optB88-vdW//r2SCAN+rVV10 gives the reaction O-H* + Mo(NMe2)4 → O-Mo(NMe2)3* + HNMe2 (Mo(NMe2)4 = tetrakis(dimethylamido)molybdenum) on β-Si3N4(0001) surface with OH and NH densities of 6.0 and 6.0 nm⁻², respectively (1.50 nm² supercell) (remark: r2SCAN+rVV10 missed its lab check on barriers; from a constrained structure, not a true saddle; the slab has a lower form) an Ea from the adsorbed state of 0.55 eV and a transition-state energy relative to the separated reactants of -0.50 eV.